DFT results

We ran r2SCAN+rVV10//rev-vdW-DF2 on the reaction Ru(CH2CHCH2)2(cod)* → Ru(CH2CHCH2)2* + cod* on Ru(0001) precovered with 7.5 NH per nm² (1.59 nm² cell, cod: 1,5-cyclooctadiene) (remark: the same calculation in rev-vdW-DF2 missed its lab check on clean surfaces' barriers; the layer has a lower arrangement that the search missed) and found that its activation barrier from the adsorbed reactant is 2.50 eV and its energy of the transition state relative to the gas-phase reactant is 1.42 eV.
We ran optB88-vdW//rev-vdW-DF2 on the surface dissociation step CH₃F* + * → CH₃* + F* on Al/Ru-terminated RuAl(110) (remark: the same calculation in rev-vdW-DF2 missed its lab check; the saddle is mainly another motion than the bond's breaking; further bonds break past the saddle) and found that its activation barrier from the adsorbed reactant is 0.62 eV and its energy of the transition state relative to the gas-phase reactant is 0.30 eV.
When decomposition of adsorbed Rh(CH₂CHCH₂)(CH₂CHCH) to adsorbed Rh(CH₂CHCH₂) and adsorbed CH₂CHCH on the Rh(100) surface is calculated with rev-vdW-DF2 (remark: this method missed its lab check), the activation barrier from the adsorbed reactant is 0.22 eV.
When the reaction MoO2(acac)2* → MoO2(CH3C(O)CC(CH3)O)(acac)* + H* on Mo(110) precovered with 1.7 acac per nm² (1.75 nm² cell, acac: acetylacetonate) is calculated with rev-vdW-DF2 (remark: this method missed its lab check on clean surfaces' barriers; the barrier may be too high, as the path starts above the reactants' lowest state; the layer rearranges into a higher form than its reference, and a lower one may exist; the search may have missed a lower arrangement of the layer), the activation barrier from the adsorbed reactant is 0.92 eV, the energy of the transition state relative to the gas-phase reactant is -4.52 eV and the energy of the transition state less that on the clean surface, both relative to the gas is 0.88 eV.
When the surface reaction CpH_ads → Cp_ads + H_ads on NiAl(100) with Al termination is calculated with RPBE//rev-vdW-DF2, the activation barrier from the adsorbed reactant is 1.08 eV and the energy of the transition state relative to the gas-phase reactant is -0.52 eV.
We ran rev-vdW-DF2 on NH₃* → NH₂* + H* on Ir(111) with 1.9 hfac ligands per nm² preadsorbed (1.61 nm² cell, hfac: hexafluoroacetylacetonate) (remark: this method missed its lab check on clean surfaces' barriers) and found that its activation barrier from the adsorbed reactant is 1.59 eV.
We ran RPBE//rev-vdW-DF2 on the reaction Cu(hfac)(vtms)* → Cu(vtms)* + hfac* on Al-terminated θ-CuAl2(001) precovered with 1.6 CH3CH(CH2)CH3 per nm² (1.83 nm² cell, hfac: hexafluoroacetylacetonate, vtms: vinyltrimethylsilane, SiC5H12) (remark: the layer has a lower arrangement that the search missed) and found that its activation barrier from the adsorbed reactant is 0.34 eV and its energy of the transition state relative to the gas-phase reactant is -0.69 eV.
When SiFI₂* → SiFI* + I* on the Ni/Si-terminated NiSi(010) surface (lattice parameters b < a < c) is calculated with RPBE//rev-vdW-DF2, the activation barrier from the adsorbed reactant is 0.08 eV.
When the reaction MoH2(Cp)* → MoH2* + (Cp)* on Si-terminated Mo5Si3(110) is calculated with r2SCAN+rVV10//rev-vdW-DF2 (remark: the same calculation in rev-vdW-DF2 missed its lab check; the saddle has no imaginary mode on a rigid slab; the barrier may be far too high, as the path may not begin at the reactant's lowest pose), the activation barrier from the adsorbed reactant is 2.61 eV.